Within r²SCAN-D4/SMD//B3LYP-D4 with 12 explicit outer waters, the ligand exchange [Ti(OH)4(H2O)2] + HSO4⁻ + H⁺ → [TiO(SO4)(H2O)4] + H2O in water (ligand, in any protonation state: sulfate) (remark: not checked against measurements, and ωB97M-V/SMD's mean absolute error on binding constants is 1.8 log units) is found to have a log10 of the equilibrium constant at 25 °C of 6.6.

[Sn(OH)4(H2O)2](aq) + C3H4O4 ⇌ [Sn(C3H2O4)(OH)2(H2O)2](aq) + 2 H2O (ligand, in any protonation state: malonate) was studied in ωB97M-V/SMD//B3LYP-D4 with 12 explicit outer waters (remark: not checked against measurements, and ωB97M-V/SMD's mean absolute error on binding constants is 1.8 log units), where its log10 of the equilibrium constant at 25 °C equals 6.3 and its standard Gibbs energy of reaction at 25 °C equals -35.8 kJ/mol.

Within DLPNO-CCSD(T)/CBS//B3LYP-D4 plus ωB97M-V/SMD solvation with no outer waters, the aqueous-phase conversion of [Sn(OH)6]²⁻ to [Sn(C3H2O4)(OH)4]²⁻ with uptake of one C3H4O4 and release of 2 H2O (ligand, in any protonation state: malonate) (remark: not checked against measurements, and ωB97M-V/SMD's mean absolute error on binding constants is 8.1 log units) is found to have a log10 of the equilibrium constant at 25 °C of 17.0.

Within ωB97M-V/SMD//B3LYP-D4 with 12 explicit outer waters, the reaction of [TaO(OH)3(H2O)2] with H2O2 in water to give [Ta(O2)(OH)3(H2O)2] and H2O (ligand, in any protonation state: peroxide) (remark: not checked against measurements, and ωB97M-V/SMD's mean absolute error on binding constants is 1.8 log units) is found to have a log10 of the equilibrium constant at 25 °C of 3.2 and a standard Gibbs energy of reaction at 25 °C of -18.0 kJ/mol.

Within r²SCAN-D4/SMD//B3LYP-D4 with no outer waters, the reaction of [Hf(OH)2(H2O)6]²⁺ with C6H6O2 in water to give [Hf(C6H5O2)(OH)(H2O)5]²⁺ and 2 H2O (ligand, in any protonation state: catecholate) (remark: not checked against measurements, and ωB97M-V/SMD's mean absolute error on binding constants is 8.1 log units) is found to have a log10 of the equilibrium constant at 25 °C of 2.4.

Within PBE0-D3(BJ)/SMD//B3LYP-D4 with 12 explicit outer waters, the substitution of H4SiO4 for H2O in aqueous [Zr(OH)2(H2O)6]²⁺ to form [Zr(H3SiO4)(OH)(H2O)6]²⁺ (ligand, in any protonation state: silicate) (remark: not checked against measurements, and ωB97M-V/SMD's mean absolute error on binding constants is 1.8 log units) is found to have a log10 of the equilibrium constant at 25 °C of 4.2.

the aqueous equilibrium [GeCl2(OH)2(H2O)] + Cl⁻ + H⁺ ⇌ [GeCl3(OH)] + 2 H2O was studied in ωB97M-V/SMD//B3LYP-D4 with 12 explicit outer waters (remark: not checked against measurements, and ωB97M-V/SMD's mean absolute error on binding constants is 1.8 log units; a structure keeps a stray imaginary mode), where its log10 of the equilibrium constant at 25 °C equals -7.6 and its standard Gibbs energy of reaction at 25 °C equals 43.3 kJ/mol.

the aqueous equilibrium [Ti(OH)4(H2O)2] + C2F3O2⁻ + H⁺ ⇌ [TiO(C2F3O2)(OH)(H2O)3] + H2O (ligand, in any protonation state: trifluoroacetate) was studied in ωB97M-V/SMD//B3LYP-D4 with 12 explicit outer waters (remark: not checked against measurements, and ωB97M-V/SMD's mean absolute error on binding constants is 1.8 log units), where its log10 of the equilibrium constant at 25 °C equals 7.5 and its standard Gibbs energy of reaction at 25 °C equals -42.6 kJ/mol.

the aqueous equilibrium [B(OH)3] + C6H6O2 ⇌ [B(C6H5O2)(OH)2] + H2O (ligand, in any protonation state: catecholate) was studied in PBE0-D3(BJ)/SMD//B3LYP-D4 with 12 explicit outer waters (remark: not checked against measurements, and ωB97M-V/SMD's mean absolute error on binding constants is 1.8 log units), where its log10 of the equilibrium constant at 25 °C equals -2.0.

the aqueous equilibrium [ZrF2(OH)2(H2O)2] + HF + H2O ⇌ [ZrF3(OH)(H2O)4] was studied in r²SCAN-D4/SMD//B3LYP-D4 with no outer waters (remark: not checked against measurements, and ωB97M-V/SMD's mean absolute error on binding constants is 8.1 log units), where its log10 of the equilibrium constant at 25 °C equals 5.8.

[MoO4]²⁻ + C6H6O2 ⇌ [MoO3(C6H4O2)]²⁻ + H2O in water (ligand, in any protonation state: catecholate) was studied in PBE0-D3(BJ)/SMD//B3LYP-D4 with 12 explicit outer waters (remark: not checked against measurements, and ωB97M-V/SMD's mean absolute error on binding constants is 1.8 log units), where its log10 of the equilibrium constant at 25 °C equals -1.5.

the aqueous equilibrium [SbCl3(OH)]⁻ + Cl⁻ + H⁺ ⇌ [SbCl4(H2O)]⁻ was studied in r²SCAN-D4/SMD//B3LYP-D4 with 12 explicit outer waters (remark: not checked against measurements, and ωB97M-V/SMD's mean absolute error on binding constants is 1.8 log units), where its log10 of the equilibrium constant at 25 °C equals -4.6.

Within ωB97M-V/SMD//B3LYP-D4 with no outer waters, the reaction of [CrO2(OH)2] with H2O2 in water to give [CrO2(O2)(H2O)] and H2O (ligand, in any protonation state: peroxide) (remark: not checked against measurements, and ωB97M-V/SMD's mean absolute error on binding constants is 8.1 log units) is found to have a log10 of the equilibrium constant at 25 °C of 2.4 and a standard Gibbs energy of reaction at 25 °C of -14.0 kJ/mol.

[Hf(OH)4(H2O)2](aq) + C3H7NO2 ⇌ [Hf(C3H6NO2)(OH)3(H2O)](aq) + 2 H2O (ligand, in any protonation state: L-alaninate) was studied in ωB97M-V/C-PCM//B3LYP-D4 with no outer waters (remark: not checked against measurements, and ωB97M-V/SMD's mean absolute error on binding constants is 8.1 log units), where its log10 of the equilibrium constant at 25 °C equals 9.9.

the 1:1 reaction of aqueous [MoO2(PO4)(OH)(H2O)]²⁻ with dissolved H3PO4 yielding [MoO2(HPO4)(H2PO4)(OH)(H2O)]²⁻ (ligand, in any protonation state: phosphate) was studied in ωB97M-V/SMD//B3LYP-D4 with no outer waters (remark: not checked against measurements, and ωB97M-V/SMD's mean absolute error on binding constants is 8.1 log units), where its log10 of the equilibrium constant at 25 °C equals 6.3 and its standard Gibbs energy of reaction at 25 °C equals -35.9 kJ/mol.

[Ti(OH)4(H2O)2](aq) + C4H7NO4 ⇌ [Ti(C4H6NO4)(OH)3(H2O)](aq) + 2 H2O (ligand, in any protonation state: L-aspartate) was studied in PBE0-D3(BJ)/SMD//B3LYP-D4 with no outer waters (remark: not checked against measurements, and ωB97M-V/SMD's mean absolute error on binding constants is 8.1 log units), where its log10 of the equilibrium constant at 25 °C equals 6.5.

[NbO(OH)3(H2O)2](aq) + C3H4O4 ⇌ [NbO(C3H2O4)(OH)(H2O)2](aq) + 2 H2O (ligand, in any protonation state: malonate) was studied in PBE0-D3(BJ)/SMD//B3LYP-D4 with 12 explicit outer waters (remark: not checked against measurements, and ωB97M-V/SMD's mean absolute error on binding constants is 1.8 log units), where its log10 of the equilibrium constant at 25 °C equals 6.4.

the reaction [WO(C2O4)(OH)2(H2O)] + C2H2O4 ⇌ [WO2(C2HO4)(C2H2O4)(OH)(H2O)] in aqueous solution (ligand, in any protonation state: oxalate) was studied in ωB97M-V/SMD//B3LYP-D4 with 12 explicit outer waters (remark: not checked against measurements, and ωB97M-V/SMD's mean absolute error on binding constants is 1.8 log units; a species often fell apart among outer waters; a species may have a lower form), where its log10 of the equilibrium constant at 25 °C equals -9.5 and its standard Gibbs energy of reaction at 25 °C equals 54.4 kJ/mol.

the aqueous equilibrium [MoO(OH)4]⁻ + Cl⁻ + H⁺ ⇌ [MoOCl(OH)3(H2O)]⁻ was studied in LC-ωPBE-D3(BJ)/SMD//B3LYP-D4 with no outer waters and a literature proton hydration energy (remark: not checked against measurements, and ωB97M-V/SMD's mean absolute error on binding constants is 8.1 log units), where its log10 of the equilibrium constant at 25 °C equals 9.3.

the aqueous equilibrium [B(HO2)(OH)3]⁻ + H2O2 ⇌ [B(HO2)2(OH)2]⁻ + H2O (ligand, in any protonation state: peroxide) was studied in r²SCAN-D4/SMD//B3LYP-D4 with no outer waters (remark: not checked against measurements, and ωB97M-V/SMD's mean absolute error on binding constants is 8.1 log units), where its log10 of the equilibrium constant at 25 °C equals 1.6.

the aqueous-phase conversion of [Ge(OH)6]²⁻ to [Ge(HPO4)(OH)4]²⁻ with uptake of one H3PO4 and release of 2 H2O (ligand, in any protonation state: phosphate) was studied in ωB97M-V/SMD//B3LYP-D4 with 12 explicit outer waters (remark: not checked against measurements, and ωB97M-V/SMD's mean absolute error on binding constants is 1.8 log units), where its log10 of the equilibrium constant at 25 °C equals 9.4 and its standard Gibbs energy of reaction at 25 °C equals -53.9 kJ/mol.

Within ωB97M-V/C-PCM//B3LYP-D4 with no outer waters, [Ti(C2H4NO2)(OH)3(H2O)](aq) + C2H5NO2 ⇌ [Ti(C2H4NO2)2(OH)2](aq) + 2 H2O (ligand, in any protonation state: glycinate) (remark: not checked against measurements, and ωB97M-V/SMD's mean absolute error on binding constants is 8.1 log units) is found to have a log10 of the equilibrium constant at 25 °C of 5.9.

Within DLPNO-CCSD(T)/CBS//B3LYP-D4 plus ωB97M-V/SMD solvation with no outer waters, the reaction [VO2(OH)2]⁻ + H4SiO4 ⇌ [VO2(H3SiO4)(OH)]⁻ + H2O in aqueous solution (ligand, in any protonation state: silicate) (remark: not checked against measurements, and ωB97M-V/SMD's mean absolute error on binding constants is 8.1 log units; a large T1 diagnostic) is found to have a log10 of the equilibrium constant at 25 °C of 2.4.

Within LC-ωPBE-D3(BJ)/SMD//B3LYP-D4 with no outer waters, the reaction of [WOF4(H2O)] with HF in water to give [WF5(OH)] and H2O (remark: not checked against measurements, and ωB97M-V/SMD's mean absolute error on binding constants is 8.1 log units) is found to have a log10 of the equilibrium constant at 25 °C of -8.4.